DFT results

Formula; Symmetry; Case; Theory; Remark; Result
Si–N bond cleavage in Si(CH3)2(NH2)-NHSiH3 (SiCN cluster model) by HF with H3PO4 in aqueous solution; -; reactants plus 3 explicit H2O, preformed etchant complex conc. 1 M, associative mechanism; r2SCAN-D4/SMD//B3LYP-D4; "this method missed its lab check; the change with temperature is unreliable; ωB97M-V's Si-N barriers are far below those from measured etch rates"; "log10(k_Eyring/s⁻¹) per bond at 80 °C with 1 mol/L pre-associated etchant 8.0; log10(k_Eyring/s⁻¹) per bond at 160 °C with 1 mol/L pre-associated etchant 8.9"
aqueous cleavage of the Si-C bond of Si(OH)2-CH2 in the ring Si(OH)2CH2(SiH2CH2) (a cluster model of SiC or SiCO) by OH⁻; -; microsolvated by 3 extra waters, 1 mol/L etchant, associative route; ωB97M-V/C-PCM//B3LYP-D4; this method missed its lab check; "activation free energy at 25 °C (largest rise from the reactants or any earlier minimum) 42.5 kJ mol⁻¹; decadic logarithm of the Eyring–Polanyi rate per bond in s⁻¹ at 25 °C with etchant at 1 mol dm⁻³ 5.3"
reaction Zr(N(CH3)2)3(Cp)* → Zr(N(CH3)2)2(Cp)* + N(CH3)2* on Al-terminated D023-ZrAl3(110); -; -; harmonic transition-state theory on optB88-vdW//rev-vdW-DF2; the same calculation in rev-vdW-DF2 missed its lab check on barriers; "log10 of the forward rate constant in s⁻¹ at 200 °C 9.5; log10 of the forward rate constant in s⁻¹ at 300 °C 9.9; log10 of the forward rate constant in s⁻¹ at 400 °C 10.1; log₁₀(k_−1/s⁻¹), reverse step, per site with θ = 1 for each reacting adsorbate, T = 300 °C -6.5; log10 of the fraction of gas-phase collisions with the surface that lead to reaction at 300 °C 0.0"
HfSiO4; I41/amd; Mn on Hf's site, net spin 5 μB at charge +2 and 4 μB at charge +1; DFT-HSE06; "the spin is unsure; one vibration describes it poorly; such values missed their lab check"; "effective phonon energy at charge +2, +2/+1 configuration coordinate 25 meV; Huang–Rhys factor on the q = +1 potential energy surface, starting from the q = +2 structure 45; effective phonon energy at charge +1, +2/+1 configuration coordinate 33 meV; luminescence band width at 0 K for capture of an electron by the defect with charge +2 0.52 eV"
CHOH adsorbed on Mo(321) with an F precoverage of 10.8 nm⁻²; -; slab area 1.11 × 10⁻¹⁴ cm² per cell; r2SCAN+rVV10//rev-vdW-DF2; the same calculation in rev-vdW-DF2 missed its lab check on clean surfaces; "formation energy taking CH4(g), H2O(g) and H2(g) as reference states 2.10 eV; ΔE_ads relative to the clean surface (positive = weaker adsorption) 1.07 eV"
Ni2Si; Pnma; P trapped at a vacancy of Si, P next to 9 Ni; r2SCAN+rVV10 on rescaled r2SCAN geometries; "not checked against measurements; the lowest interstitial has a host atom off its site, which may take a high barrier to reach; in the undisturbed crystal it would dissolve less, bind to vacancies more strongly and perhaps move faster"; "ZPE-uncorrected E_bind(P_i–vacancy) with attraction taken as positive 5.12 eV; energy released when the vacancy captures an interstitial P atom (positive if exothermic, with r²SCAN zero-point correction) 5.14 eV"
O vacancy in the near-interface region of the SiO2/4H-SiC stack with polar interfaces, model 3; -; 0.6 Å into the amorphous SiO2 from interface 2, the C face, (000-1), of 4H-SiC against SiO2, at a site bonded to 1 C + 1 Si; DFT-HSE06; one site in one model; "integrated spin density in charge state +2 0.00 μB; shortest distance between neighbouring atoms across the vacancy, C-Si, charge state +2 3.94 Å"
surface reaction CN(a) → C(a) + N(a) on the Ir(100) facet; -; -; harmonic transition-state theory on optB88-vdW//rev-vdW-DF2; the same calculation in rev-vdW-DF2 missed its lab check on barriers; "log10 of the forward rate constant in s⁻¹ at 200 °C -2.6; log10 of the forward rate constant in s⁻¹ at 300 °C 0.1; log10 of the forward rate constant in s⁻¹ at 400 °C 2.0; log₁₀(k_−1/s⁻¹), reverse step, per site with θ = 1 for each reacting adsorbate, T = 300 °C -0.2"
Zr on Si's site near the interface of Hf0.5Zr0.5O2/SiO2 on Si(001); -; depth 2.5 Å in a-SiO2 from interface 4, the lower face of Si(001), with 4 O nearest neighbours; HISS; "one site in one model; shallow levels aren't counted"; q for all EF within the Si band gap 0.00 e
4H-silicon carbide; -; silicon–aluminum defect pair (Si_C–Al_Si), on the quasi-cubic site of C and the quasi-cubic site of Si, net spin 1 μB at charge 0 and 0 μB at charge -1; DFT-r2SCAN; "the pair isn't bound at some charges; such values missed their lab check"; "luminescence band width at 0 K for capture of an electron by the defect with charge 0 0.39 eV; PL FWHM (0 K, hole capture, initial charge -1) 0.36 eV"
monoclinic hafnium oxide; -; copper–sulfur defect pair (Cu_i–S_O), charge 0, spin 1/2, on the O site with 3 Hf at a mean 2.08 Å, about C1 symmetry, nucleus: S with 1 Cu at 2.20 Å and 3 Hf at 2.42 to 2.54 Å, part of the defect, 2.2 Å from the atom with the most spin; DFT-HSE06; "this charge is never the stable one; the isotropic part lacks core polarization"; "isotropic ³³S hyperfine constant 2.39 MHz; b(³³S) [A∥ = a + 2b] 0.75 MHz"
reaction Rh(acac)3(g) + 3/2 chd(g) → Rh(s) + 3 Hacac(g) + 3/2 C6H6(g); -; Hacac: acetylacetone (enol), acac: acetylacetonate, chd: 1,3-cyclohexadiene; ωB97M(2) with measured sublimation enthalpies; the same calculation in ωB97M-V missed its lab check; ΔH_298K for the reaction -1.02 eV